According to HSE06, an O self-interstitial complexed with Hf replacing Y in bixbyite O₃Y₂ (charge 0, spin 1/2, on the Y site with 6 O at a mean 2.28 Å, about C1 symmetry, nucleus: Y with 7 O at 2.24 to 2.49 Å, 2.29 Å from the atom with the most spin) (remark: this charge is never the stable one) has an integrated spin magnetization in the atom's Voronoi volume of -0.006 electrons, a s-orbital spin population in the atom's PAW sphere of -0.002 electrons, a local p-channel spin population (PAW-sphere projection) of -0.003 electrons, a d-orbital spin population in the atom's PAW sphere of -0.006 electrons and a Nf↑ − Nf↓ in the atom's PAW sphere of 0.001 electrons. According to r²SCAN on HSE06 geometries, N replacing O complexed with B replacing Si in zircon-type HfO₄Si (charge +3, spin 1/2, about C1 symmetry, nucleus: Hf with 8 O at 2.06 to 2.59 Å, 3.37 Å from the atom with the most spin) has an integrated spin magnetization in the atom's Voronoi volume of 0.015 electrons. According to DD-PBE0 on HSE06 geometries, Zr on La's site in hexagonal La2O3 (P-3m1) (charge 0, spin 1/2, about Cs symmetry, nucleus: La with 7 O at 2.34 to 2.77 Å, 6.4 Å from the atom with the most spin, mean of 2 alike) (remark: this charge is never the stable one) has an integrated spin magnetization in the atom's Voronoi volume of 0.003 electrons. According to PBEsol on HSE06 geometries, Ta replacing Hf complexed with La replacing Hf in HfO₂ (Pca2₁, No. 29) (charge -3, spin 1/2, about C1 symmetry, nucleus: La with 8 O at 2.23 to 2.57 Å, part of the defect, 3.59 Å from the atom with the most spin) (remark: the electron may be partly the host's own) has an integrated spin magnetization in the atom's Voronoi volume of 0.003 electrons.